* amorphous Si₃N₄ with 4.3 NH₂ and 4.3 NH per 100 Å² of surface, (cyclopentadienyl)tris(dimethylamido)hafnium adsorbed on a full inhibitor layer of acetylacetone (enol) (bound by Hacac + NH2* → C5H7O2* + NH3; 3.4 per nm²), less one molecule per cell,, surface cell area 1.16 nm²: optB88-vdW//r²SCAN+rVV10 (remark: not checked against measurements; one patch of a glass that a learned potential made; the slab has a lower form) molecular adsorption energy (negative if bound) -1.16 eV
* polar orthorhombic (Pca21) HfO2 with Ce on 18.8% of the cation sites, stress-free, one quasi-random Hf26Ce6O64 cell: DFT (LDA) (remark: not checked against measurements) Hill bulk modulus 233 GPa, Hill shear modulus 102 GPa
* one Sc atom on free-standing graphene with a four-atom hole (one C and its three neighbours) whose 6 rim atoms each carry one H: HSE06+rVV10 on r²SCAN+rVV10 geometries (remark: the same calculation in r2SCAN+rVV10 missed its lab check) binding energy (at its deepest site, against the free atom, positive if bound) 2.91 eV, energy relative to the free atom (at the transition state for passing through) -2.71 eV, energy relative to an adatom on the pristine sheet (at its deepest site) -1.71 eV, energy relative to an adatom on the pristine sheet (at the transition state for passing through) -1.51 eV
* reaction Co(iPr-dad)2* → Co(iPr-dad)* + iPr-dad* on Si-terminated CoSi2(111) precovered with 4.0 I per nm², 1.49 nm² cell, iPr-dad: 1,4-diisopropyl-1,4-diazabutadiene: harmonic transition-state theory on RPBE//rev-vdW-DF2 (remark: the path may rise further; only an estimate, as no saddle converged; may be too fast, as any rise to the separated fragments isn't counted; the reactant is unbound in this method, so this means little) log10 of the forward rate constant in s⁻¹ (200 °C) -15.6, log10 of the forward rate constant in s⁻¹ (300 °C) -10.6, log10 of the forward rate constant in s⁻¹ (400 °C) -7.2
* polar orthorhombic (Pca21) HfO2 with La on 6.25% of the cation sites, Si on 3.12% of the cation sites and compensating vacancies on 1.56% of the O sites, stress-free, one quasi-random Hf29La2SiO63 cell: hybrid DFT (HSE06) (remark: not checked against measurements; a more distorted form of the stress-free polar phase is lower) computed band gap (counting any defect levels) 5.65 eV
* polar orthorhombic Hf₀.₅Zr₀.₅O₂ (space group Pca2_1) with 6.25% of the cations replaced by Y and 6.25% by Ta, σ = 0, Hf₁₄Zr₁₄Y₂Ta₂O₆₄ SQS (one configuration), monodomain, direction 1 = longest axis, direction 3 = +P defined from the fluorite structure: r²SCAN+rVV10 clamped-ion piezoelectric constant e33 0.64 C/m², internal-strain part of the piezoelectric constant e33 -2.19 C/m², clamped-ion elastic constant C33 437 GPa
* step c-[CH(SiCl₃)CHCHCHCH](ad) → c-[CH(SiCl₂)CHCHCHCH](ad) + Cl(ad) on the Si-terminated (011) facet of PtSi (b < a < c): RPBE//rev-vdW-DF2 (remark: not checked against measurements) reaction energy (each species adsorbed separately) -0.47 eV
* CHCCHCCCHCO* → CHCCHCCCH* + CO* on Ru(10-11): RPBE//rev-vdW-DF2 (remark: not checked against measurements) reaction energy (each species adsorbed separately) -0.38 eV
* gas-phase ion-pair formation e⁻ + Zn(allyl)Cl → Zn(allyl)⁺ + Cl⁻ + e⁻: r²SCAN-D4//ωB97X-D3(BJ) (remark: not checked against measurements) thermochemical threshold energy at 0 K 7.96 eV
* amorphous oxide with a metal composition of In:Ga:Zn = 5:1:3, In atom (neighbours O at 2.12, 2.12, 2.13, 2.18, 2.39 and 2.50 Å; nearest metal Zn at 3.01 Å; 5.82 Å from the defect) at an O vacancy holding one H (charge 0; as H on metal; the missing O was bonded to 2 In, 1 Ga and 1 Zn; nearest metals Ga at 2.0 Å, In at 2.1 Å, In at 2.2 Å, Zn at 2.4 Å and In at 3.4 Å): LAK on r²SCAN geometries (remark: a learned potential made the glass; this form is never the stable one in HSE06) net s spin on the atom (in its PAW sphere) 0.001 electrons, net p spin on the atom (in its PAW sphere) 0.001 electrons, net d spin on the atom (in its PAW sphere) 0.000 electrons
* a regular Ga-O bond near the interface of amorphous Al2O3 on β-Ga2O3(-201), 1.8 Å into the β-Ga2O3 from interface 1, total charge 0, reaction: Ga-O + H2 → Ga-H + H-O: hybrid DFT (HSE06) (remark: one path at one site in one model; the reactants have a lower arrangement; not checked against measurements) forward barrier 1.15 eV
* orthorhombic Mg₂PdSr (Cmcm, #63), at the r2SCAN equilibrium geometry, lattice constants ordered a < c < b: HSE06 + Boltzmann transport with a constant mean free path (remark: the same calculation in r2SCAN missed its lab check; so anisotropic that a polycrystal's value can lie far from the mean) apparent carrier density from the size of the mean Hall coefficient at 295 K 3.54 ×10²² cm⁻³, Hall mobility at 295 K per nm of mean free path 1.13 cm²/(V s)
* gas-phase reaction cyclo[C(CH3)(SiH3)CHCHCHCH] → cyclo[C(SiH3)CHCHCHCH] + CH3: a collision-limit estimate on ωB97M-V//PBE0-D3(BJ) with Lindemann falloff (remark: not checked against measurements) log10 of an upper bound on the rate constant in s⁻¹ (300 °C, in 100 Pa of N2) -8.1
* gas-phase dissociative ionization e⁻ + C6F5 → C6F4 (SMILES Fc1c#cc(F)c(F)c1F) + F⁺ + 2 e⁻, parent molecule: pentafluorophenyl radical: ωB97M-V//ωB97X-D3(BJ) (remark: not checked against measurements) thermochemical threshold energy at 0 K 21.35 eV
* stepped Si(001)-(2×1) with nonrebonded SB steps, H-terminated except at the reaction site, reaction SiH3Cl(g) → SiH3* + Cl* (dissociative adsorption) at two neighbouring atoms of a step's edge (bare Si and bare Si), 4.73 nm² supercell: r²SCAN+rVV10 length of the new Si-Si bond in the product 2.36 Å, length of the new Cl-Si bond in the product 2.09 Å
* amorphous SiO₂ with a surface OH density of 4.1 nm⁻², band of the rock of CH3 bonded to N (mixed with the rock of CH3 bonded to C; the lower in wavenumber of 2 such; 4 modes per cell) at the reacting site before the step O-H* + O-Hf(NEtMe)3* → (O)2Hf(NEtMe)2* + HNEtMe (earlier: Hf(NEtMe)4 binds at O-H and loses NEtMe as HNEtMe), 1.5 nm² surface cell: DFT (PBEsol) (remark: such values missed their lab check in r2SCAN+rVV10; one small patch, and a learned potential made the glass) harmonic wavenumber (intensity-weighted mean) 1075 cm-1